| crystal | symmetry | system | method | remark | result |
|---|---|---|---|---|---|
| calcium difluoride | Fm-3m | Ca vacancy next to a La atom occupying a Ca lattice site, in its lowest form at each charge | DD-r2SCAN | not checked against measurements | defect relaxation volume in charge state -1 at EF = E_VBM 21.1 Å3; relaxation volume (charge state -1, electron reservoir at the CBM) 9.7 Å3; lowest (most negative or least positive) strain derivative of the formation energy among defect orientations, (001) biaxial tension, charge state -1, Fermi level at the valence band maximum -189 meV/%; (dE_f/dε_∥)_max over orientations, (001) biaxial strain, tension positive, q = -1, EF = E_VBM -158 meV/%; minimum ∂E_form/∂ε over orientations, uniaxial tension along [110] with lateral relaxation, charge state -1, Fermi level at Ev -53 meV/%; upper limit over orientations of the formation energy vs. tensile strain slope, uniaxial stress along [110], charge -1, Fermi energy at the valence band edge -35 meV/% |
| monoclinic hafnium(IV) oxide | P2₁/c | Ta atom occupying a Hf lattice site next to a La atom occupying a Hf lattice site, in its lowest form at each charge | r2SCAN | not checked against measurements | defect relaxation volume in charge state +1 at EF = E_VBM 10.4 Å3; relaxation volume (charge state +1, electron reservoir at the CBM) 11.2 Å3 |
| cassiterite (tin(IV) oxide) | - | Sc atom occupying a Sn lattice site, in its lowest form at each charge | HSE06 | not checked against measurements | defect relaxation volume in charge state +1 at EF = E_VBM 4.3 Å3; relaxation volume (charge state +1, electron reservoir at the CBM) 13.1 Å3 |
| hexagonal gallium mononitride | - | interstitial H next to a Cd atom occupying a Ga lattice site, in its lowest form at each charge | HSE06 | not checked against measurements | relaxation volume ΔV_rel of the 0 charge state 11.1 Å3; rate of change of formation energy with (001) in-plane biaxial tensile strain at charge 0 -196 meV/%; strain sensitivity of the defect formation energy under [100] uniaxial tensile stress, signed minimum over orientations (q = 0) -92 meV/%; strain sensitivity of the defect formation energy under [100] uniaxial tensile stress, signed maximum over orientations (q = 0) -54 meV/% |
| β-gallium sesquioxide | C2/m | Mg atom occupying a Ga lattice site next to a Fe atom occupying a Ga lattice site, in its lowest form at each charge | r2SCAN | not checked against measurements | defect relaxation volume in charge state +1 at EF = E_VBM -1.2 Å3; relaxation volume (charge state +1, electron reservoir at the CBM) 6.0 Å3 |
| disilicon dinitride oxide | Cmc2₁ | interstitial Zn, in the lowest form on its migration path | HSE06 | not checked against measurements | defect relaxation volume in charge state +2 at EF = E_VBM -13.7 Å3; relaxation volume (charge state +2, electron reservoir at the CBM) 4.8 Å3 |
| zinc blende ZnS | F-43m | Pb atom occupying a Zn lattice site, in its lowest form at each charge | r2SCAN | not checked against measurements | relaxation volume ΔV_rel of the 0 charge state 24.1 Å3; rate of change of formation energy with (001) in-plane biaxial tensile strain at charge 0 -95 meV/%; strain derivative of the defect formation energy under uniaxial tension along [110], charge state 0 -49 meV/% |
| rock salt tantalum(IV) carbide | - | Ta vacancy next to an In atom occupying a Ta lattice site, in the lowest form on its migration path | RPBE | a rival form or path lies close; not checked against measurements | relaxation volume ΔV_rel 1.9 Å3 |
| nickel disilicide | Fm-3m | C hopping between interstitial positions, at the highest saddle for diffusion in three dimensions, C next to 2 Si and 2 Ni | r2SCAN | rough, from a coarse k-mesh | relaxation volume ΔV_rel 10.0 Å3 |
| zinc blende gallium monophosphide | F-43m | Ga vacancy next to a Te atom occupying a P lattice site, in its lowest form at each charge | r2SCAN | not checked against measurements | defect relaxation volume in charge state -2 at EF = E_VBM -0.6 Å3; relaxation volume (charge state -2, electron reservoir at the CBM) 5.5 Å3; strain derivative of the defect formation energy, dE_f/dε, for biaxial tension in the (001) plane, q = -2, EF at the VBM 4 meV/%; minimum ∂E_form/∂ε over orientations, uniaxial tension along [110] with lateral relaxation, charge state -2, Fermi level at Ev -9 meV/%; upper limit over orientations of the formation energy vs. tensile strain slope, uniaxial stress along [110], charge -2, Fermi energy at the valence band edge 13 meV/% |
| diamond (carbon) | - | substitutional Sn atom next to a substitutional O atom, in its lowest form at each charge | HSE06 | - | relaxation volume ΔV_rel of the 0 charge state 17.7 Å3; lowest (most negative or least positive) strain derivative of the formation energy among defect orientations, (001) biaxial tension, q = 0 -1075 meV/%; largest (most positive or least negative) strain derivative of the formation energy among defect orientations, (001) biaxial tension, q = 0 -591 meV/%; strain sensitivity of the defect formation energy under [110] uniaxial tensile stress, signed minimum over orientations (q = 0) -626 meV/%; strain sensitivity of the defect formation energy under [110] uniaxial tensile stress, signed maximum over orientations (q = 0) -185 meV/% |
| boron nitride | F-43m | B vacancy next to a Mg atom occupying a B lattice site, in the lowest form on its migration path | r2SCAN | the pair may not be bound; not checked against measurements | defect relaxation volume in charge state -4 at EF = E_VBM 14.8 Å3; relaxation volume (charge state -4, electron reservoir at the CBM) 12.7 Å3 |
| zircon (ZrSiO₄) | - | N atom occupying an O lattice site next to a N atom occupying an O lattice site, in its lowest form at each charge | r2SCAN | the pair may not be bound; not checked against measurements | defect relaxation volume in charge state -2 at EF = E_VBM 7.6 Å3; relaxation volume (charge state -2, electron reservoir at the CBM) -1.2 Å3; strain derivative of the defect formation energy, dE_f/dε, for biaxial tension in the (001) plane, q = -2, EF at the VBM -94 meV/%; strain derivative of the defect formation energy under uniaxial tension along [100], charge state -2, Fermi level at the VBM -45 meV/% |
| Al3Zr | I4/mmm | interstitial N next to a vacancy of Al, vacancy on the 4d Al site, in a hole beside the vacant site, D023 structure | r2SCAN | - | ΔV_rel, 200-site supercell 5.2 Å3; nearest defect atom–Al distance 1.95 Å; N–vacancy-centre distance 2.28 Å; Bader net charge of the nitrogen atom forming the defect -2.42 e |
| rhombohedral perovskite lanthanum aluminium oxide | - | Fe atom occupying an Al lattice site, in its lowest form at each charge | DD-r2SCAN | rough, as the host's stress is far from linear; not checked against measurements | relaxation volume ΔV_rel of the 0 charge state 6.6 Å3 |
| 2H-aluminium nitride | - | N vacancy next to a Hf atom occupying an Al lattice site, in its lowest form at each charge | r2SCAN | not checked against measurements | defect relaxation volume in charge state +1 at EF = E_VBM 5.4 Å3; relaxation volume (charge state +1, electron reservoir at the CBM) 12.2 Å3; strain derivative of the defect formation energy, dE_f/dε, for biaxial tension in the (001) plane, q = +1, EF at the VBM -82 meV/%; minimum ∂E_form/∂ε over orientations, uniaxial tension along [100] with lateral relaxation, charge state +1, Fermi level at Ev -72 meV/%; upper limit over orientations of the formation energy vs. tensile strain slope, uniaxial stress along [100], charge +1, Fermi energy at the valence band edge -8 meV/% |